Simulation summary

## Ag3Sb4F24 (I-43d), (100) surface, ending in 2 F (out of Sb2F4) over 2 F, 2 F, Sb2F2 (out of Sb2F4) and 4 F
r2SCAN meta-GGA results
remark: The work function lies outside the usual range, so it may be wrong
work function Φ: 9.1 eV

## Sr2CoOsO6 (I4/m), (101) surface, ending in half a plane of Co over O
r2SCAN meta-GGA results
work function Φ: 3.9 eV